| Compound | Space group | System | Method | Result |
|---|---|---|---|---|
| LiNO3 | R-3c, No. 167 | -0.5% uniaxial deformation along [11-20] | PBEsol | volume 9.4 Å³/atom |
| Sn2GeSiO8 | P2/m, No. 10 | (001) biaxial strain, ε∥ = +2.25%, ε⊥ = 0 | PBE | hole mass (harmonic mean over directions) 1.684 m_e; mean in-plane stress, positive in tension 10.02 GPa |